At the PBEsol ΔSCF on r²SCAN geometries level, interstitial C in α-quartz SiO2 [P3221] (charge 0, atom: C with 1 O at 1.24 Å and 2 Si at 1.87 Å, part of the defect) (remark: such values missed their lab check) shows a C 1s binding energy minus that of carbon substituting for silicon in charge state 0 of -5.82 eV.